Simulation summary

According to HSE06 hybrid DFT, monoclinic Mg₃YRhNi₇ (No. 8) has a density of states N(E) averaged over approximately EF ± 0.4 eV of 0.637 states/eV per atom.
According to HSE06 hybrid DFT, a neutral missing Al atom (v_Al) in tetragonal YSc₂Al (No. 123) (32 atoms per supercell) has a density of states N(E) averaged over approximately EF ± 0.4 eV of 1.120 states/eV per atom.